Relaxed structures from a DFT study of the aqueous cleavage of the Si-Ge bond of Si(OH)3-Ge(SiH3)3 (a cluster model of SiGe) by OH⁻; 3 further explicit waters

They can include metastable forms and fragments. Learned potentials proposed many of the starting structures.

The reactants' complex (1 Ge, 19 H, 7 O and 4 Si atoms, charge -1, singlet), relaxed in B3LYP-D4 in a continuum of water:
31
pbc="F F F"
O 1.738 -1.109 -0.216
Si 0.357 -1.069 -1.011
O 0.488 -0.7 -2.623
O -0.451 -2.517 -1.063
Ge -1.087 0.577 0.003
Si -2.093 1.981 -1.645
Si 0.142 1.988 1.485
Si -2.834 -0.409 1.3
O -0.561 -3.609 1.465
O 3.369 0.888 -0.674
O 1.429 -1.917 2.261
O 1.92 1.638 -2.86
H -0.212 -4.512 1.501
H 0.975 0.141 -2.807
H -0.536 -2.976 -0.192
H -2.869 1.179 -2.629
H -3.017 2.987 -1.052
H -1.042 2.724 -2.395
H 0.754 1.182 2.578
H 1.244 2.688 0.771
H -0.714 3.028 2.12
H -2.28 -1.085 2.503
H -3.578 -1.425 0.508
H -3.817 0.607 1.768
H 0.15 -3.042 1.86
H 2.751 0.12 -0.443
H 3.279 1.518 0.057
H 1.109 -1.159 2.773
H 1.583 -1.559 1.328
H 2.483 1.481 -2.057
H 1.323 2.361 -2.614

The products' complex (1 Ge, 19 H, 7 O and 4 Si atoms, charge -1, singlet), relaxed in B3LYP-D4 in a continuum of water:
31
pbc="F F F"
O -1.476 -1.942 1.311
Si -2.051 -0.494 1.847
O -2.782 0.31 0.578
O -3.351 -0.975 2.769
Ge 0.589 0.26 -1.462
Si 2.938 -0.034 -1.784
Si -0.186 2.205 -2.615
Si -0.599 -1.665 -2.232
O 1.55 -0.132 2.772
O -0.457 2.822 1.629
O 1.223 -2.409 1.354
O -0.983 0.412 2.594
H 2.003 0.564 2.273
H -2.206 0.896 0.066
H -3.916 -0.265 3.106
H 3.242 -0.209 -3.229
H 3.692 1.144 -1.282
H 3.41 -1.242 -1.055
H 0.034 2.056 -4.077
H -1.64 2.404 -2.377
H 0.537 3.419 -2.151
H -0.134 -2.897 -1.545
H -0.348 -1.825 -3.689
H -2.061 -1.516 -2.026
H 1.472 -1.575 1.836
H 0.339 0.462 0.044
H 0.134 2.645 0.883
H 1.638 -2.333 0.482
H -0.499 -2.087 1.287
H 0.562 0.094 2.705
H -0.674 1.909 1.988

An intermediate (1 Ge, 19 H, 7 O and 4 Si atoms, charge -1, singlet), relaxed in B3LYP-D4 in a continuum of water:
31
pbc="F F F"
O -1.558 0.825 1.003
Si 0.064 1.29 0.794
O 1.326 0.24 1.224
O 0.395 2.718 -0.037
Ge 0.141 0.163 -1.533
Si -0.644 -2.086 -1.827
Si 2.331 0.064 -2.495
Si -1.106 1.301 -3.238
O 0.109 2.011 2.387
O -0.203 0.163 4.445
O -1.643 -1.521 2.629
O 0.81 -2.433 1.641
H -1.987 0.479 0.207
H 1.672 0.418 2.115
H 0.55 3.476 0.55
H -0.745 -2.507 -3.256
H -1.998 -2.284 -1.232
H 0.249 -3.089 -1.17
H 3.237 -0.813 -1.699
H 2.368 -0.454 -3.895
H 2.97 1.413 -2.529
H -2.55 1.419 -2.875
H -0.613 2.693 -3.447
H -1.068 0.636 -4.575
H -0.603 2.644 2.556
H -0.721 -0.511 3.956
H -0.055 0.858 3.762
H -1.723 -0.716 2.074
H -0.842 -1.965 2.269
H 1.039 -1.506 1.388
H 0.799 -2.925 0.806

An intermediate (1 Ge, 19 H, 7 O and 4 Si atoms, charge -1, singlet), relaxed in B3LYP-D4 in a continuum of water:
31
pbc="F F F"
O 1.112 4.318 -0.161
Si 1.39 2.724 -0.398
O 2.697 2.538 -1.353
O 0.141 1.994 -1.2
Ge -0.961 -1.551 0.608
Si -1.842 -3.112 2.226
Si -1.87 0.403 1.699
Si -2.847 -1.733 -0.893
O 1.571 2.124 1.103
O 2.316 -0.457 1.03
O 3.277 -0.104 -1.59
O 0.708 -0.55 -2.295
H 0.4 -1.086 -1.534
H 3.013 1.612 -1.515
H -0.691 1.881 -0.709
H -3.278 -2.943 2.618
H -1.084 -3.077 3.516
H -1.736 -4.529 1.757
H -1.081 0.829 2.896
H -3.288 0.326 2.178
H -1.857 1.602 0.795
H -2.869 -0.619 -1.892
H -2.808 -2.985 -1.712
H -4.212 -1.723 -0.274
H 1.842 1.165 1.161
H 1.463 -0.912 0.845
H 2.786 -0.467 0.167
H 2.411 -0.391 -1.983
H 3.976 -0.5 -2.132
H 0.447 0.36 -2.033
H 0.877 4.865 -0.925
